r²SCAN on HSE06 geometries gives F substituting for O neighboring F substituting for O in polar orthorhombic HfO2 in Pca21, No. 29 (charge +1, spin 1/2, on the O site with 3 Hf at a mean 2.10 Å and the O site with 3 Hf at a mean 2.10 Å, about C1 symmetry, nucleus: F with 3 Hf at 2.17 to 2.34 Å, part of the defect, 2.17 Å from the atom with the most spin) (remark: this charge is never the stable one; the electron may be partly the host's own) an integrated spin magnetization in the atom's Voronoi volume of 0.008 electrons.
r²SCAN on HSE06 geometries gives Mg substituting for Si neighboring As substituting for Si in 4H-SiC (4H polytype, charge +1, spin 1, on the hexagonal site of Si and the quasi-cubic site of Si, about Cs symmetry, nucleus: C with 4 Si at 1.88 to 1.89 Å, 2.88 Å from the atom with the most spin, mean of 2 alike) an integrated spin magnetization in the atom's Voronoi volume of 0.062 electrons.